Calculated properties

## a-Nb0.7La0.3O2.2/AlGaAs2 stack
r2SCAN with hybrid band edges results
remark: a learned potential made the glass; this method failed its lab check
barrier height for electrons going from AlGaAs2 to Nb0.7La0.3O2.2: 0.175 eV

## MnPdPt4As (P4/mmm)
r2SCAN + spin-orbit coupling results
MCA constant: 0.18 MJ/m³

## tetragonal YFeAl5 (P4/mmm)
r2SCAN + spin-orbit coupling results
orbital magnetic moment of iron with spins along c: 0.037 μ_B
iron orbital moment m_orb for S ∥ a: 0.052 μ_B

## tetragonal CrMnIr4Ga2 (P4/mmm)
DFT-r2SCAN results
EFG asymmetry parameter η at the Cr site: 0.11
EFG asymmetry parameter η at the Mn site: 0.41

## orthorhombic SnSbO4 (Cmmm), 300 K
DFT-r2SCAN results
a-axis phonon thermal conductivity κph: 6.6 W/m-K
κL along b: 6.1 W/m-K
lattice thermal conductivity along the c axis: 9.2 W/m-K

## monoclinic BaPd2BiAs (P2_1/m)
DFT-r2SCAN results
single-crystal elastic constant C12: 47.1 GPa
single-crystal elastic constant C22: 121 GPa

## tetragonal Zr2AuIn (P4/mmm), 197Au Mössbauer parameters
DFT-r2SCAN results
Au quadrupole splitting: -1.90 mm/s
EFG Vzz (Au): -18.0 ×10²¹ V/m²
EFG asymmetry parameter η at the Au site: 0.00

## As2TeSe2 (C2/m), Te on As's site, site 4i at 0.12 0 0.43
r2SCAN+rVV10 with HSE06 band edges results
trap level Et − Ev (+/-): 0.62 eV
trap depth Ec − Et (+/-): 0.38 eV